Simulation summary

Sb₁₆Te₃ [No. 166] was studied in r²SCAN+D4, where its cell volume per atom equals 31 A^3/atom. Within DFT-r2SCAN, YZrMn4Ge4 [P4/mmm] is found to have a mass density of 6.64 g cm⁻³, a ΔE vs. competing phases of 56 meV atom⁻¹, a cohesive energy per atom of 4.31 eV per atom and a N(EF) of 0.49 per eV per atom. NbVCo [No. 38] was studied in DFT-r2SCAN, where its rigidity modulus equals 72 GPa and its elastic modulus equals 192 GPa. Within DFT-r2SCAN, MnRuGe [P-62m] is found to have a site magnetic moment (max.) of 3.85 μB, a spontaneous magnetization of 1.12 T, a magnitude of the spin polarisation P at the Fermi energy of 48 % and an energy by which FM order is favored over the best competing order of 53 meV per magnetic atom. Within r²SCAN+rVV10, Na₃VO₄ (sodium orthovanadate) [No. 31] is found to have a net spin moment of 0.0 μB per atom. Within r²SCANh, KTl₃Se₂ [No. 12] is found to have an E_form of -0.7 eV per atom. Within DFT-HSE06, AgMn₁₆Cr₇O₃₂ [No. 2] is found to have a cell volume per atom of 11 A^3/atom. GaCr₄S₈(110) surface [No. 216] was studied in DFT-r2SCAN, where its r2SCAN molecular adsorption energy of CH₄ equals -0.11 eV.